DFT results

According to r2SCAN+rVV10, GeZr₃ (I4̄2m) has a formation energy of -0.56 eV/atom.
At the HSE06+D3 level, HHgO₄S (P2₁/c) shows a formation energy of -1.11 eV/atom.
At the DFT-PBEsol level, B₂Cr₂Ir (P4/mbm) shows a formation energy of -0.36 eV/atom.
At the DFT (r2SCAN) level, Ge₂Ti₂W (Immm) shows a formation energy of -0.29 eV/atom.